First-principles data

Calculations on AlScMgO<sub>4</sub> [R3m] with r²SCAN yield a density of 3.54 g/cm³, an energy above competing phases of 54 meV/atom and a cohesive energy of 6.33 eV/atom.
With r²SCAN, we obtain for Cu<sub>5</sub>Ba<sub>10</sub>O<sub>17</sub> [P-1] a volume of 16 Å³ per atom.
Calculations on Ni<sub>2</sub>Th<sub>4</sub>C<sub>5</sub> [Pmmm] with r²SCAN yield a volume of 16 Å³ per atom.
Calculations on gamma-Li<sub>3</sub>BN<sub>2</sub> with derived from diffusion Monte Carlo on cohesion (with LDA's fixed nodes) and from the RPA on formation and cohesion (on r2SCAN's orbitals) yield a shortfall of the RPA's cohesive energy of 0.20 eV per atom.
Calculations on Y<sub>2</sub>Ge<sub>3</sub> [Immm] with r²SCAN yield a density of 6.01 g/cm³, an energy above competing phases of 25 meV/atom and a states at Fermi level of 0.33 per eV per atom.
Calculations on the (10-14) face of Al<sub>5</sub>Mn [R-3c] with r²SCAN yield a work function of 4.2 eV.
With r²SCAN, we obtain for CuNaSe<sub>2</sub> [Cccm] a density of 4.95 g/cm³, an energy above competing phases of 63 meV/atom, a cohesive energy of 3.05 eV/atom and a states at Fermi level of 0.04 per eV per atom.
With r²SCAN, we obtain for Ta<sub>4</sub>FeS<sub>8</sub> [P6<sub>3</sub>/mmc] a density of 7.29 g/cm³, an energy above competing phases of -10 meV/atom, a cohesive energy of 5.80 eV/atom and a states at Fermi level of 0.37 per eV per atom.
When Cu3AsS4 (phase not stated) is measured, the Young's modulus is 132 GPa (298 K) and the shear modulus is 47.5 GPa (298 K, ultrasound). With HSE, we obtain for Cu<sub>3</sub>AsS<sub>4</sub> [I-42m] a Young's modulus of 87.8 GPa, a shear modulus of 34 GPa and a bulk modulus of 74 GPa.
With r²SCAN, we obtain for the (001) surface of Ba2CaSbO5F [I4mm] (remark: may be polar) a surface energy of 1.1 J/m².
With r²SCAN, we obtain for the (110) face of Pt<sub>4</sub>Rh<sub>4</sub>Nb [I4/mmm] a work function of 5.1 eV.
With r2SCAN+rVV10, we obtain for the (01-15) face of SnPb<sub>3</sub>Te<sub>4</sub> [R-3m] a surface energy of 0.4 J/m².